Calculated properties

Q: What does r2SCAN molecular dynamics give for the recoil ejection of Al from the surface of bare AlN(10-10) surface (Al atom 0.21 Å below the topmost atom, with 3 Al-N bonds to the surface, 13.92 eV recoil along the outward surface normal, 0.93 nm² cell, 0 K, single trajectory)?
A: The Al rise (t = 5.49 fs) is 0.54 Å, the Al rise (t = 11.51 fs) is 1.07 Å, the Al rise (t = 17.22 fs) is 1.52 Å, the Al rise (t = 25.21 fs) is 2.05 Å, the Al rise (t = 34.24 fs) is 2.58 Å and the Al rise (t = 42.66 fs) is 3.02 Å.